[r2SCAN meta-GGA] cubic Zr4Pd2O (Fd-3m, No. 227), (100) face, terminated by Zr over 2 Pd and, on the other side, terminated by 4 Zr over Zr: average surface energy of the two slab faces = 1.87 J/m², average of the principal surface stresses (mean of both faces, tension positive) = 1.8 N/m
[r2SCAN+rVV10] hexagonal Tb5Sb3 (P6_3/mcm, No. 193), (0001) face, terminated by Tb3Sb3 over 2 Tb and, on the other side, terminated by 2 Tb over Tb3Sb3: average surface energy of the two slab faces = 1.13 J/m², average of the principal surface stresses (mean of both faces, tension positive) = 1.1 N/m
[r2SCAN meta-GGA] antiperovskite Yb3SnO (Pm-3m, No. 221), (111) face, terminated by O over Yb3Sn and, on the other side, terminated by Yb3Sn over O: average surface energy of the two slab faces = 1.16 J/m², average of the principal surface stresses (mean of both faces, tension positive) = 0.3 N/m
[r2SCAN meta-GGA] hexagonal HfPdGa (P-62c, No. 190), (11-22) face, terminated by Pd over Ga and, on the other side, terminated by Pd over HfPd: average surface energy of the two slab faces = 1.71 J/m², average of the principal surface stresses (mean of both faces, tension positive) = 1.8 N/m
[r2SCAN meta-GGA] alpha-Be3N2, (110) face, terminated by Be2N over Be2N2 and, on the other side, terminated by Be6N4 over Be2N: average surface energy of the two slab faces = 1.97 J/m², energy separation of unfilled surface states below the conduction-band bottom = 0.20 eV, average of the principal surface stresses (mean of both faces, tension positive) = 0.9 N/m
[r2SCAN meta-GGA] tetragonal Zr2TiZn3 (P4/mmm, No. 123), (001) face, terminated by Zr over Zn and, on the other side, terminated by Zn over Ti: average surface energy of the two slab faces = 2.08 J/m², average of the principal surface stresses (mean of both faces, tension positive) = 3.2 N/m
[r2SCAN+rVV10] Mn2TaS6 (C2/m), (20-3) surface, ending in S over S, TaS (out of TaS2), MnS (out of MnS2) and MnS2 and, on the other side, ending in S (out of MnS2) over S (out of TaS2), S, Mn, S, Mn and TaS2: average surface energy of the two slab faces = 0.32 J/m², average of the principal surface stresses (mean of both faces, tension positive) = 0.2 N/m
[r2SCAN meta-GGA] Ag3PdF7 (Cm), (110) surface, ending in F over Ag, F and F and, on the other side, ending in F over Ag: average surface energy of the two slab faces = 0.41 J/m², average of the principal surface stresses (mean of both faces, tension positive) = 0.1 N/m